First-principles data

crystal	case	method	remark	O-H stretching vibration wavenumber without anharmonic correction [1/cm]	d(O–H) [Å]	H Bader charge [e]
amorphous indium gallium zinc oxide (In:Ga:Zn = 3:1:1 in atomic ratio) with interstitial hydrogen	charge +1, as a hydroxyl whose O is bonded to In at 2.17 Å, In at 2.37 Å, In at 2.55 Å, with the next O 1.82 Å from H	DFT (r2SCAN)	a learned potential made the glass; this method's wavenumbers just missed their lab check	3192	0.993	0.59
interstitial H in amorphous In-Ga-Zn oxide (In:Ga:Zn = 5:1:3)	charge +1, as a hydroxyl whose O is bonded to In at 2.18 Å, Zn at 2.20 Å, In at 2.25 Å, with the next O 2.0 Å from H	DFT (r2SCAN)	a learned potential made the glass; this method's wavenumbers just missed their lab check	3478	0.978	0.58
H_i in a-Ga-Zn-O (Ga:Zn = 1:2)	charge +1, as a hydroxyl whose O is bonded to Ga at 1.94 Å, Ga at 2.03 Å, Zn at 2.10 Å, with the next O 2.35 Å from H	DFT (r2SCAN)	a learned potential made the glass; this method's wavenumbers just missed their lab check	3607	0.973	0.62
interstitial H in amorphous In-Ga-Zn oxide (In:Ga:Zn = 2:3:1)	charge +1, as a hydroxyl whose O is bonded to Ga at 1.91 Å, In at 2.16 Å, with the next O 1.96 Å from H	DFT (r2SCAN)	a learned potential made the glass; this method's wavenumbers just missed their lab check	3480	0.979	0.61
hydrogen interstitial (H_i) in a-InGaZnO4 quenched at a rate of 270 K/ps	charge -1, as a hydroxyl whose O is bonded to In at 2.09 Å, In at 2.15 Å, with the next O 1.6 Å from H	DFT (r2SCAN)	a learned potential made the glass; this method's wavenumbers just missed their lab check	2842	1.008	0.62
interstitial H in amorphous In-Ga-Sn-Zn oxide (In:Ga:Sn:Zn = 2:1:1:2)	charge +1, as a hydroxyl whose O is bonded to Zn at 2.03 Å, Zn at 2.08 Å, Sn at 2.23 Å, with the next O 2.29 Å from H	DFT (r2SCAN)	a learned potential made the glass; this method's wavenumbers just missed their lab check	3627	0.972	0.59
interstitial H in amorphous In-Ga-Zn oxide (In:Ga:Zn = 1:3:6)	charge +1, as a hydroxyl whose O is bonded to Zn at 1.94 Å, Zn at 2.01 Å, Zn at 2.15 Å, with the next O 1.78 Å from H	DFT (r2SCAN)	a learned potential made the glass; this method's wavenumbers just missed their lab check	3169	0.994	0.62
H_i in a-In-Zn-O (In:Zn = 1:2)	charge -1, as a hydroxyl whose O is bonded to Zn at 2.05 Å, In at 2.17 Å, Zn at 2.38 Å, with the next O 2.5 Å from H	DFT (r2SCAN)	a learned potential made the glass; this method's wavenumbers just missed their lab check	3732	0.966	0.57